Computed values

With PET-OMAD, anharmonic (SCPH) (on a structure that the potential relaxed and DFT didn't), we obtain for CaAg2CdCl6 (R-3) (temperature: 300) a lowest static phonon frequency in the supercell at 300 K (SCPH, machine-learned potential) of 18 cm-1, a static frequency of the softest cell-doubling mode at 300 K (SCPH, machine-learned potential) of 21 cm-1, an anharmonicity measure σ^A at 300 K (SCPH, MLIP) of 0.44, a vibrational free energy at 300 K from SCPH with a machine-learned potential of -51.7 meV per atom and a temperature above which the structure is dynamically stable by SCPH with a machine-learning interatomic potential of 0.0 K. With PET-OMAD, anharmonic (SCPH) (on a structure that the potential relaxed and DFT didn't), we obtain for Cs6OTe2 (Fm-3m) (temperature: 300) a lowest static phonon frequency in the supercell at 300 K (SCPH, machine-learned potential) of 17 cm-1, a static frequency of the softest cell-doubling mode at 300 K (SCPH, machine-learned potential) of 21 cm-1, an anharmonicity measure σ^A at 300 K (SCPH, MLIP) of 0.34, a vibrational free energy at 300 K from SCPH with a machine-learned potential of -96.5 meV per atom and a temperature above which the structure is dynamically stable by SCPH with a machine-learning interatomic potential of 0.0 K. With PET-MAD, anharmonic (SCPH), on a structure that the potential relaxed and DFT didn't, we obtain for Na2Li2Ag2Se3 (I4mm) (temperature: 300) a lowest static phonon frequency in the supercell at 300 K (SCPH, machine-learned potential) of 15 cm-1, a static frequency of the softest cell-doubling mode at 300 K (SCPH, machine-learned potential) of 22 cm-1, a static frequency of the lowest Γ-point optical phonon, if polar, at 300 K from SCPH with a machine-learned potential of 40 cm-1, an anharmonicity measure σ^A at 300 K (SCPH, MLIP) of 0.38, a vibrational free energy at 300 K from SCPH with a machine-learned potential of -36.9 meV per atom and a temperature above which the structure is dynamically stable by SCPH with a machine-learning interatomic potential of 0.0 K. Calculations on TiRh6SiB3 (P-6m2) (temperature: 300) with PET-OMAD, anharmonic (SCPH), on a structure that the potential relaxed and DFT didn't yield a lowest static phonon frequency in the supercell at 300 K (SCPH, machine-learned potential) of 34 cm-1, a static frequency of the softest cell-doubling mode at 300 K (SCPH, machine-learned potential) of 34 cm-1, an anharmonicity measure σ^A at 300 K (SCPH, MLIP) of 0.24, a vibrational free energy at 300 K from SCPH with a machine-learned potential of 8.8 meV per atom and a temperature above which the structure is dynamically stable by SCPH with a machine-learning interatomic potential of 0.0 K. With PET-OMAD, anharmonic (SCPH) (on a structure that the potential relaxed and DFT didn't), we obtain for cubic caesium tin bromide (Pm-3m) (temperature: 300) a lowest static phonon frequency in the supercell at 300 K (SCPH, machine-learned potential) of -9 cm-1, a static frequency of the softest cell-doubling mode at 300 K (SCPH, machine-learned potential) of -9 cm-1, a static frequency of the lowest Γ-point optical phonon, if polar, at 300 K from SCPH with a machine-learned potential of 29 cm-1, an anharmonicity measure σ^A at 300 K (SCPH, MLIP) of 0.52 and a temperature above which the structure is dynamically stable by SCPH with a machine-learning interatomic potential of 400 K. Calculations on Ca4Cu3In2P5 (P-6m2) (temperature: 300) with PET-MAD, anharmonic (SCPH), on a structure that the potential relaxed and DFT didn't yield a lowest static phonon frequency in the supercell at 300 K (SCPH, machine-learned potential) of 41 cm-1, a static frequency of the softest cell-doubling mode at 300 K (SCPH, machine-learned potential) of 69 cm-1, an anharmonicity measure σ^A at 300 K (SCPH, MLIP) of 0.21, a vibrational free energy at 300 K from SCPH with a machine-learned potential of -12.2 meV per atom and a temperature above which the structure is dynamically stable by SCPH with a machine-learning interatomic potential of 0.0 K. With PET-OMAD, anharmonic (SCPH) (on a structure that the potential relaxed and DFT didn't), we obtain for PbSnGe2Te4 (R3m) (temperature: 300) a lowest static phonon frequency in the supercell at 300 K (SCPH, machine-learned potential) of 25 cm-1, a static frequency of the softest cell-doubling mode at 300 K (SCPH, machine-learned potential) of 25 cm-1, a static frequency of the lowest Γ-point optical phonon, if polar, at 300 K from SCPH with a machine-learned potential of 35 cm-1, an anharmonicity measure σ^A at 300 K (SCPH, MLIP) of 0.42, a vibrational free energy at 300 K from SCPH with a machine-learned potential of -74.9 meV per atom and a temperature above which the structure is dynamically stable by SCPH with a machine-learning interatomic potential of 0.0 K. Calculations on Na3AgSe2 (P-4m2) (temperature: 300) with PET-MAD, anharmonic (SCPH), on a structure that the potential relaxed and DFT didn't yield a lowest static phonon frequency in the supercell at 300 K (SCPH, machine-learned potential) of 31 cm-1, a static frequency of the softest cell-doubling mode at 300 K (SCPH, machine-learned potential) of 31 cm-1, a static frequency of the lowest Γ-point optical phonon, if polar, at 300 K from SCPH with a machine-learned potential of 52 cm-1, an anharmonicity measure σ^A at 300 K (SCPH, MLIP) of 0.37, a vibrational free energy at 300 K from SCPH with a machine-learned potential of -43.1 meV per atom and a temperature above which the structure is dynamically stable by SCPH with a machine-learning interatomic potential of 0.0 K. Calculations on bismuth(III) fluoride (BiF3) (P63/mmc) (temperature: 300) with PET-OMAD, anharmonic (SCPH) (on a structure that the potential relaxed and DFT didn't) yield a lowest static phonon frequency in the supercell at 300 K (SCPH, machine-learned potential) of -66 cm-1, a static frequency of the softest cell-doubling mode at 300 K (SCPH, machine-learned potential) of -38 cm-1 and an anharmonicity measure σ^A at 300 K (SCPH, MLIP) of 0.55. With PET-MAD, anharmonic (SCPH), on a structure that the potential relaxed and DFT didn't, we obtain for elpasolite K2NaScF6 (temperature: 300) a lowest static phonon frequency in the supercell at 300 K (SCPH, machine-learned potential) of -30 cm-1, a static frequency of the softest cell-doubling mode at 300 K (SCPH, machine-learned potential) of -30 cm-1, a degree of anharmonicity at 300 K with zero-point vibrations included (SCPH, ML potential) of 0.35, a temperature above which the structure is dynamically stable by SCPH with a machine-learning interatomic potential of 520 K and a degree of anharmonicity σ at 300 K from SCPH with a machine-learning interatomic potential, neglecting zero-point vibrations of 0.35. With PET-OMAD, anharmonic (SCPH), on a structure that the potential relaxed and DFT didn't, we obtain for Hf3PdPt2Sn3 (P3m1) (temperature: 300) a lowest static phonon frequency in the supercell at 300 K (SCPH, machine-learned potential) of 30 cm-1, a static frequency of the softest cell-doubling mode at 300 K (SCPH, machine-learned potential) of 30 cm-1, a static frequency of the lowest Γ-point optical phonon, if polar, at 300 K from SCPH with a machine-learned potential of 58 cm-1, an anharmonicity measure σ^A at 300 K (SCPH, MLIP) of 0.15, a vibrational free energy at 300 K from SCPH with a machine-learned potential of -37.0 meV per atom and a temperature above which the structure is dynamically stable by SCPH with a machine-learning interatomic potential of 0.0 K. Calculations on MgZnNF (Imma) (temperature: 300) with PET-MAD, anharmonic (SCPH), on a structure that the potential relaxed and DFT didn't yield a lowest static phonon frequency in the supercell at 300 K (SCPH, machine-learned potential) of 59 cm-1, a static frequency of the softest cell-doubling mode at 300 K (SCPH, machine-learned potential) of 81 cm-1, an anharmonicity measure σ^A at 300 K (SCPH, MLIP) of 0.25, a vibrational free energy at 300 K from SCPH with a machine-learned potential of 27.4 meV per atom and a temperature above which the structure is dynamically stable by SCPH with a machine-learning interatomic potential of 0.0 K.